Simulation summary

Si, H in an interstitial position neighboring O in an interstitial position (H_{i}–O_{i}), charge 0, spin 1/2, about Cs symmetry, nucleus: Si with 1 H at 1.56 Å, 1 O at 1.62 Å and 2 Si at 2.30 Å, 3.02 Å from the atom with the most spin | r²SCAN on HSE06 geometries (remark: this charge is never the stable one; probably depends on the cell's size; the isotropic part lacks core polarization) | isotropic hyperfine constant a(²⁹Si) -94.3 MHz | anisotropic ²⁹Si hyperfine constant b (A∥ = a + 2b) -12.2 MHz
4H-SiC (space group P63mc), F on C's site next to a vacancy of Si, 4H polytype, charge +1, spin 1, on the hexagonal site of Si and the quasi-cubic site of C, about Cs symmetry, nucleus: Si with 4 C at 1.83 to 1.91 Å, 1.83 Å from the atom with the most spin, mean of 2 alike, the higher in isotropic coupling's size of 2 such | PBEsol on HSE06 geometries (remark: the isotropic part lacks core polarization) | isotropic hyperfine constant a(²⁹Si) 9.75 MHz | anisotropic ²⁹Si hyperfine constant b (A∥ = a + 2b) 0.00 MHz